Calculated properties

HoGa (Cmcm)
functional: r2SCAN
ΔE_f: -0.75 eV per atom